Calculated properties

1. Ga₅InP₆ in Cm: PBE heat of formation -0.37 eV atom⁻¹
2. SnCuO₃ in R-3: PBEsol heat of formation -1.16 eV atom⁻¹
3. In2Ga2SSe3 in P3m1: GW (G₀W₀@PBE) theoretical band gap E_g 1.02 eV
4. NbTaLi₂S₆ in R3, biaxial ε_∥ = -1%, (0001) plane: PBE (remark: doubtful) mean high-frequency relative permittivity 14.58, zero-frequency electronic refractive index (directional average) 3.818
5. MoTiSr₃O₇ in I4mm, uniaxial [100] strain of +1.6%: PET-OMat-S (machine-learned potential) atomic volume 13.8 Å3/atom
6. AlIn₃As₄ in Cm, biaxial ε_∥ = -0.5%, (001) plane: HSE06@PBE theoretical band gap E_g 0.88 eV
7. In₃Au₂Co in P3m1: r2SCAN (remark: doubtful: it includes the strain energy of another functional's geometry) heat of formation 0.13 eV atom⁻¹
8. NbTiCSi in R3m: PBE atomic volume 13.7 Å3/atom